DFT results

| Formula | Case | Functional | Remark | ΔEr (each adsorbed species calculated separately) [eV] |
|---|---|---|---|---|
| Langmuir–Hinshelwood step H2* + Cl* → HCl* + H* on the (111) surface of Rh precovered with 4.0 Cl per nm² | surface cell area 1.01 nm² | RPBE//rev-vdW-DF2 | not checked against measurements; an adsorbed state may be short-lived | 0.52 |